Crystal, Space group, System, Theory, Result
Ga2MgPd5, "I4/mmm, No. 139", on the lattice of MgPd5Cd2, PBEsol, density of states N(E) averaged over approximately E_F ± 0.2 eV 0.389 states/eV per atom; Voigt–Reuss–Hill shear modulus 36.12 GPa; modulus of elasticity (Hill average) 96.80 GPa; second-order elastic constant C11 149.1 GPa; second-order elastic constant C12 62.50 GPa; second-order elastic constant C13 90.94 GPa
Al2Te5, C2/m, -, BLYP, density of states N(E) averaged over approximately E_F ± 0.2 eV 0.456 states/eV per atom
LuPt2Ni, P4/mmm, -, WC, density of states N(E) averaged over approximately E_F ± 0.2 eV 0.783 states/eV per atom; mean Fermi velocity ⟨v_F⟩ 3.054 10⁵ m/s; spin polarization near E_F -29.61 %; largest single-site spin moment (m_max) 0.303 μ_B
Cd2PbSe4Sn, "Pmmm, No. 47", -, HSE12s, density of states N(E) averaged over approximately E_F ± 0.2 eV 0.118 states/eV per atom